compound & space group & case & functional & remark & result \\
\hline
beta-Ga$_{2}$O$_{3}$ & - & $\mathrm{K_{Ga}}$ center, charge +1, spin 3/2, on the Ga site with 4 O at a mean 1.84 Å, about C1 symmetry, nucleus: O with 2 Ga at 1.86 to 1.88 Å and 1 K at 2.31 Å, 3.84 Å from the atom with the most spin & DD-PBE0 on HSE06 geometries & a lower, rearranged state exists; the sign means little, as η is near 1 & quadrupole coupling eQVzz/h of ¹⁷O 11.1 MHz \\
baddeleyite-type HfO$_{2}$ & - & $\mathrm{Ca_{Hf}}$-$\mathrm{Nb_{Hf}}$ complex, charge -2, spin 1/2, about C1 symmetry, nucleus: O with 3 Hf at 2.08 to 2.28 Å and 1 Nb at 2.27 Å, 2.27 Å from the atom with the most spin & DD-PBE0 on HSE06 geometries & the sign means little, as η is near 1 & quadrupole coupling eQVzz/h of ¹⁷O -0.96 MHz \\
rutile GeO$_{2}$ & - & $\mathrm{Ir_{Ge}}$ center, charge +1, spin 1, about D2h symmetry, nucleus: O with 3 Ge at 1.88 to 1.92 Å, 3.46 Å from the atom with the most spin, mean of 4 alike & r²SCAN on HSE06 geometries & - & quadrupole coupling eQVzz/h of ¹⁷O 7.89 MHz; net spin on the atom (in its Voronoi cell) 0.006 electrons \\
rutile TiO$_{2}$ & - & $\mathrm{Re_{Ti}}$ center, charge 0, spin 3/2, about D2h symmetry, nucleus: O with 3 Ti at 1.94 to 1.99 Å, 5.45 Å from the atom with the most spin, mean of 4 alike & r²SCAN on HSE06 geometries & - & quadrupole coupling eQVzz/h of ¹⁷O 1.30 MHz; net spin on the atom (in its Voronoi cell) 0.000 electrons \\
monoclinic ZrO$_{2}$ & P2$_{1}$/c, No. 14 & $\mathrm{Ir_{Zr}}$ center, charge 0, spin 1/2, about C1 symmetry, nucleus: O with 3 Zr at 2.08 to 2.15 Å, 2.77 Å from the atom with the most spin & r²SCAN on HSE06 geometries & - & quadrupole coupling eQVzz/h of ¹⁷O 1.27 MHz; net spin on the atom (in its Voronoi cell) 0.046 electrons \\
alpha-Al2O3 & R-3c & Y on Al's site next to Zn on Al's site, charge +2, spin 3/2, about C1 symmetry, nucleus: O with 2 Al at 1.89 to 1.90 Å, 1 Zn at 2.05 Å and 1 Y at 2.12 Å, 2.61 Å from the atom with the most spin & DD-PBE0 on HSE06 geometries & the ground state is unsure; the sign means little, as η is near 1 & quadrupole coupling eQVzz/h of ¹⁷O 3.38 MHz \\
HfZrO$_{4}$ & Pc, No. 7 & $\mathrm{Sc_{Hf}}$-$\mathrm{V_{O}}$ complex, polar orthorhombic phase, Hf and Zr in alternate (001) planes, charge +2, spin 1/2, on the O site with 2 Hf and 1 Zr at a mean 2.11 Å, about C1 symmetry, nucleus: O with 2 Hf at 2.14 to 2.21 Å and 2 Zr at 2.20 to 2.22 Å, 2.72 Å from the atom with the most spin & r²SCAN on HSE06 geometries & - & quadrupole coupling eQVzz/h of ¹⁷O -1.67 MHz; net spin on the atom (in its Voronoi cell) 0.018 electrons \\
hexagonal La$_{2}$O$_{3}$ & - & $\mathrm{Ge_{La}}$-$\mathrm{N_{O}}$ complex, charge +1, spin 1/2, on the O site with 4 La at a mean 2.39 Å, about C1 symmetry, nucleus: O with 5 La at 2.41 to 2.90 Å and 1 N at 2.75 Å, 2.75 Å from the atom with the most spin & r²SCAN on HSE06 geometries & this charge is never the stable one & quadrupole coupling eQVzz/h of ¹⁷O 0.89 MHz; net spin on the atom (in its Voronoi cell) 0.130 electrons \\
tetragonal rutile SnO$_{2}$ & - & $\mathrm{N_{O}}$-$\mathrm{N_{O}}$ complex, charge 0, spin 1, about C2h symmetry, nucleus: O with 3 Sn at 2.04 to 2.08 Å, 2.66 Å from the atom with the most spin, mean of 2 alike & r²SCAN on HSE06 geometries & - & quadrupole coupling eQVzz/h of ¹⁷O 5.95 MHz; net spin on the atom (in its Voronoi cell) 0.001 electrons \\
HfSiO$_{4}$ & I4$_{1}$/amd, No. 141 & $\mathrm{Mn_{Hf}}$ center, charge +2, spin 5/2, about Cs symmetry, nucleus: O with 1 Si at 1.72 Å and 1 Mn at 2.07 Å, 2.07 Å from the atom with the most spin & DD-PBE0 on HSE06 geometries & the sign means little, as η is near 1 & quadrupole coupling eQVzz/h of ¹⁷O 3.87 MHz \\
MgO & Fm$\bar{3}$m, No. 225 & $\mathrm{Al_{Mg}}$-$\mathrm{Ti_{Mg}}$ complex, charge +1, spin 1, about C2v symmetry, nucleus: O with 6 Mg at 2.10 Å, 4.71 Å from the atom with the most spin, mean of 2 alike & r²SCAN on HSE06 geometries & - & quadrupole coupling eQVzz/h of ¹⁷O 0.14 MHz; net spin on the atom (in its Voronoi cell) 0.001 electrons \\
wurtzite ZnO & P6$_{3}$mc, No. 186 & $\mathrm{Cu_{Zn}}$-$\mathrm{Li_{Zn}}$ complex, charge 0, spin 1, about Cs symmetry, nucleus: O with 1 Cu at 1.85 Å, 2 Zn at 1.97 Å and 1 Li at 2.17 Å, 1.85 Å from the atom with the most spin & r²SCAN on HSE06 geometries & - & quadrupole coupling eQVzz/h of ¹⁷O -3.47 MHz; net spin on the atom (in its Voronoi cell) 0.273 electrons \\
bixbyite Y$_{2}$O$_{3}$ & - & $\mathrm{V_{O}}$-$\mathrm{V_{Y}}$ complex, charge -2, spin 1/2, on the Y site with 6 O at a mean 2.28 Å, about C1 symmetry, nucleus: O with 4 Y at 2.23 to 2.38 Å, 2.25 Å from the atom with the most spin & r²SCAN on HSE06 geometries & the sign means little, as η is near 1 & quadrupole coupling eQVzz/h of ¹⁷O -0.87 MHz \\